{"formula": "Ba5Pd2Sn", "sg": "I4/mcm", "xc": "r2SCAN", "resistivity × MFP, worst axis [×10⁻¹⁶ Ω m²]": 84.2, "degree of spin polarization of the current [%]": -29}
{"formula": "Fe3Co", "sg": "R-3m", "xc": "r2SCAN", "resistivity × MFP, worst axis [×10⁻¹⁶ Ω m²]": 11.3, "degree of spin polarization of the current [%]": 68}
{"formula": "Au6ZnIn", "sg": "Fmmm", "xc": "r2SCAN", "resistivity × MFP, worst axis [×10⁻¹⁶ Ω m²]": 10.2}
{"formula": "LaFeZr2N4", "sg": "Cmcm", "xc": "r2SCAN", "resistivity × MFP, worst axis [×10⁻¹⁶ Ω m²]": 100}
{"formula": "NbRhPtCu", "sg": "I-4m2", "xc": "r2SCAN", "resistivity × MFP, worst axis [×10⁻¹⁶ Ω m²]": 14.2}
{"formula": "HfZr2NbN4", "sg": "P2/m", "xc": "r2SCAN", "resistivity × MFP, worst axis [×10⁻¹⁶ Ω m²]": 10.5}
{"formula": "CaHg2", "sg": "P6/mmm", "xc": "r2SCAN", "resistivity × MFP, worst axis [×10⁻¹⁶ Ω m²]": 17.2}
{"formula": "Ca4CuAu", "sg": "C2/c", "xc": "r2SCAN", "resistivity × MFP, worst axis [×10⁻¹⁶ Ω m²]": 26.4}
{"formula": "Ag2CrBr6", "sg": "P-1", "xc": "r²SCAN+U+rVV10", "resistivity × MFP, worst axis [×10⁻¹⁶ Ω m²]": 468, "degree of spin polarization of the current [%]": 97}
{"formula": "MgPdIn2", "sg": "Cmcm", "xc": "r2SCAN", "resistivity × MFP, worst axis [×10⁻¹⁶ Ω m²]": 15.4}
{"formula": "Zr3Al2", "sg": "P4/mbm", "xc": "r2SCAN", "resistivity × MFP, worst axis [×10⁻¹⁶ Ω m²]": 20.5}
{"formula": "Ag6ZnAl", "sg": "P4/mmm", "xc": "r2SCAN", "resistivity × MFP, worst axis [×10⁻¹⁶ Ω m²]": 10.0}
{"formula": "Ba2Mg3Ag", "sg": "R-3m", "xc": "r2SCAN", "resistivity × MFP, worst axis [×10⁻¹⁶ Ω m²]": 20.7}
{"formula": "FeCrTe4", "sg": "P2/m", "xc": "r²SCAN+rVV10", "resistivity × MFP, worst axis [×10⁻¹⁶ Ω m²]": 57.2}
{"formula": "Y3ScP4", "sg": "P2/c", "xc": "r2SCAN", "resistivity × MFP, worst axis [×10⁻¹⁶ Ω m²]": 98.3}
{"formula": "Ac4Ir2Se", "sg": "R-3m", "xc": "r²SCAN+rVV10", "resistivity × MFP, worst axis [×10⁻¹⁶ Ω m²]": 315}
{"formula": "Sc4Co4Ga", "sg": "C2/m", "xc": "r2SCAN", "resistivity × MFP, worst axis [×10⁻¹⁶ Ω m²]": 38.6}
{"formula": "CaRh3", "sg": "C2/m", "xc": "r2SCAN", "resistivity × MFP, worst axis [×10⁻¹⁶ Ω m²]": 26.8}
{"formula": "Mg6Pd2Au", "sg": "P4_2/mnm", "xc": "r2SCAN", "resistivity × MFP, worst axis [×10⁻¹⁶ Ω m²]": 17.1}
{"formula": "VRhGa2", "sg": "P4/mmm", "xc": "r2SCAN", "resistivity × MFP, worst axis [×10⁻¹⁶ Ω m²]": 21.2}
{"formula": "Mn6NiPdN2", "sg": "P4/mmm", "xc": "r2SCAN", "resistivity × MFP, worst axis [×10⁻¹⁶ Ω m²]": 26.8, "degree of spin polarization of the current [%]": -1}
{"formula": "AuGa", "sg": "Cmcm", "xc": "r2SCAN", "resistivity × MFP, worst axis [×10⁻¹⁶ Ω m²]": 13.9}
{"formula": "Ba3Au2Bi4", "sg": "C2/m", "xc": "r²SCAN+rVV10", "resistivity × MFP, worst axis [×10⁻¹⁶ Ω m²]": 180}
{"formula": "Ti3VGa2N2", "sg": "P3m1", "xc": "r2SCAN", "resistivity × MFP, worst axis [×10⁻¹⁶ Ω m²]": 53.3}
{"formula": "TaPt6Ag", "sg": "P4/mmm", "xc": "r2SCAN", "resistivity × MFP, worst axis [×10⁻¹⁶ Ω m²]": 13.4}
{"formula": "Ca2Pt3ZnGa4", "sg": "P-4m2", "xc": "r2SCAN", "resistivity × MFP, worst axis [×10⁻¹⁶ Ω m²]": 29.1}
{"formula": "Sc2PdCuAl4", "sg": "Amm2", "xc": "r2SCAN", "resistivity × MFP, worst axis [×10⁻¹⁶ Ω m²]": 49.0}
{"formula": "TiV6Al", "sg": "Amm2", "xc": "r2SCAN", "resistivity × MFP, worst axis [×10⁻¹⁶ Ω m²]": 40.9, "degree of spin polarization of the current [%]": 44}
{"formula": "Zr6NbZn5", "sg": "Immm", "xc": "r2SCAN", "resistivity × MFP, worst axis [×10⁻¹⁶ Ω m²]": 19.8}
{"formula": "V3Rh5", "sg": "Amm2", "xc": "r2SCAN", "resistivity × MFP, worst axis [×10⁻¹⁶ Ω m²]": 22.1}
{"formula": "TiZnAl", "sg": "Imma", "xc": "r2SCAN", "resistivity × MFP, worst axis [×10⁻¹⁶ Ω m²]": 24.6}
{"formula": "Y2MgPt4Ge3", "sg": "P-4m2", "xc": "r2SCAN", "resistivity × MFP, worst axis [×10⁻¹⁶ Ω m²]": 15.5}